Computed values

HISS + one-dimensional multiphonon theory with HSE06 coupling gives an As atom occupying an O lattice site in baddeleyite-type HfO2 (3-fold Hf-coordinated O site, mean distance 2.08 Å, total magnetic moment 0 μB for q = +5 and 1 μB for q = +4, metastable configuration for q = +4) (remark: it has rearranged away from the named sites; one charge is never the lowest (negative U); other routes probably dominate; depends on where the coupling is taken; such values missed their lab check badly, and real capture can be far faster) a direct multiphonon electron capture cross-section at room temperature, charge state +5 of 3.6e-24 cm².
r2SCAN + one-dimensional multiphonon theory with HSE06 coupling gives a Pb atom occupying a Ga lattice site in GaN (spin magnetic moments of 0 and 1 μB in charge states +1 and 0, respectively) (remark: from an extrapolated curve; near or past the s-wave limit, so it only shows fast capture; such values missed their lab check badly, and real capture can be far faster) a direct multiphonon electron capture cross-section at room temperature, charge state +1 of 7.8e-13 cm².
DD-r2SCAN + one-dimensional multiphonon theory with HSE06 coupling predicts that a F atom occupying a C lattice site complexed with a Si-site vacancy in 4H-SiC (hk configuration, C(h) and Si(k) sites, total magnetic moment 1 μ_B for q = 0 and 0 μ_B for q = -1) (remark: such values missed their lab check badly, and real capture can be far faster) has a direct multiphonon electron capture cross-section at room temperature, charge state 0 of 9.8e-20 cm².
r2SCAN + one-dimensional multiphonon theory with HSE06 coupling predicts that a Si interstitial in β-Si3N4 (spin magnetic moments of 1 and 0 μB in charge states +1 and 0, respectively) (remark: the spin is unsure; other routes probably dominate; such values missed their lab check badly, and real capture can be far faster) has a direct multiphonon hole capture cross-section at room temperature, charge state 0 of 2.4e-23 cm².
DD-r2SCAN + one-dimensional multiphonon theory with HSE06 coupling predicts that an O interstitial in InGaZnO4 [P2/m, no. 10] (ordered-cation model, N↑ − N↓ equivalent to 1 μB at q = +1 and 0 μB at q = 0) (remark: from an extrapolated curve; other routes probably dominate; such values missed their lab check badly, and real capture can be far faster) has a direct multiphonon hole capture cross-section at room temperature, charge state 0 of 3.9e-16 cm².
r2SCAN + one-dimensional multiphonon theory with HSE06 coupling gives an interstitial Li atom in quartz (SiO2) [P3221, no. 154] (spin magnetic moments of 0 and 1 μB in charge states +1 and 0, respectively) (remark: one charge is never the lowest (negative U); from an extrapolated curve; other routes probably dominate; such values missed their lab check badly, and real capture can be far faster) a direct multiphonon electron capture cross-section at room temperature, charge state +1 of 2.7e-22 cm².
r2SCAN + one-dimensional multiphonon theory with HSE06 coupling predicts that a substitutional Te impurity complexed with the vacancy in Si (spin magnetic moments of 1 and 2 μB in charge states +1 and 0, respectively) (remark: the spin is unsure; the carrier changes its orbital on the way; from an extrapolated curve; such values missed their lab check badly, and real capture can be far faster) has a direct multiphonon hole capture cross-section at room temperature, charge state 0 of 1.1e-14 cm².
HISS + one-dimensional multiphonon theory with HSE06 coupling predicts that Rh on Al's site in α-Al2O3 [R-3c] (net spin 1 μB at charge -1 and 2 μB at charge -2) (remark: the carrier changes its orbital on the way; such values missed their lab check badly, and real capture can be far faster) has a direct multiphonon electron capture cross-section at room temperature, charge state -1 of 5e-18 cm².
HISS + one-dimensional multiphonon theory with HSE06 coupling predicts that a Pt atom occupying a Hf lattice site in HfZrO4 [Pc, no. 7] (spin magnetic moments of 1 and 0 μB in charge states +1 and 0, respectively) (remark: the host also self-traps holes; from an extrapolated curve; such values missed their lab check badly, and real capture can be far faster) has a direct multiphonon hole capture cross-section at room temperature, charge state 0 of 7e-15 cm².